r2SCAN predicts that Y3In (space group I4/mmm, #139) has a real dielectric function ε1(633 nm) of -6.7 and an imaginary dielectric function ε2(633 nm) of 19.